monoclinic HfO2 (P21/c), S on O's site next to S on O's site, charge -1, spin 1/2, on the O site with 3 Hf at a mean 2.08 Å and the O site with 3 Hf at a mean 2.08 Å, about C1 symmetry, nucleus: Hf with 5 O at 2.08 to 2.38 Å and 2 S at 2.41 to 2.45 Å, with the most spin / PBEsol on HSE06 geometries / spin-up minus spin-down electron count in the atom's Voronoi cell: 0.223 electrons